Task: estimate the ωB97M-V//ωB97X-D3(BJ) result for the vapor-phase ligand metathesis of WCl6 with Zn(C2H5)2 giving W(C2H5)Cl5 and Zn(C2H5)Cl (remark: not checked against measurements).
Answer: reaction enthalpy at 298 K -77.6 kJ/mol, Gibbs energy of reaction at 100 °C and 1 bar -84.2 kJ/mol, Gibbs energy of reaction at 200 °C and 1 bar -86.3 kJ/mol, Gibbs energy of reaction at 300 °C and 1 bar -88.5 kJ/mol and Gibbs energy of reaction at 400 °C and 1 bar -90.8 kJ/mol

Task: estimate the r2SCAN meta-GGA result for a vacancy of Ga next to interstitial H in β-Ga2O3 (space group C2/m) (charge -2, on the Ga site with 4 O at 1.84 to 1.87 Å, the Ga site with 4 O at 1.84 to 1.87 Å and the Ga site with 4 O at 1.84 to 1.87 Å, atom: Ga with 6 O at 1.94 to 2.02 Å, part of the defect).
Answer: Bader charge of Ga (ground state) 1.99 e

Task: estimate the r2SCAN meta-GGA result for a freestanding 0.67-nm-thick (110)-oriented thin film of W (space group Im-3m) (slab of 3 atomic layers, ordered H adlayer (7 atoms/nm²) on the top surface).
Answer: height of H above the film's highest atom 1.04 Å and shortest distance from adsorbed H to W 1.92 Å

Task: estimate the LC-ωPBE-D3(BJ)/SMD//B3LYP-D4 with no outer waters result for the reaction [Sn(H2O)5]²⁺ + F⁻ ⇌ [SnF(H2O)3]⁺ + 2 H2O in aqueous solution (remark: the same calculation in ωB97M-V/SMD missed its lab check; the method's mean absolute error on like measurements is 8.8 log units).
Answer: log10 of the binding constant at 25 °C 22.6